Calculated properties

With r2SCAN meta-GGA, we obtain for orthorhombic Y₄AgS₂ (#63) a net magnetic moment μ of 0.00 Bohr magnetons per atom.
With r2SCAN meta-GGA, we obtain for monoclinic Sm₂Mo₂C₃ (#12) a G of 96 GPa and a modulus of elasticity of 238 GPa.